Simulation summary

Ag2Pd3Se6 (C2/m) | r²SCAN | ρλ along the worst axis 26.6 ×10⁻¹⁶ Ω m²
PtPd6Fe3 (P2_1/m, No. 11) | r²SCAN | computed bandgap energy 0.00 eV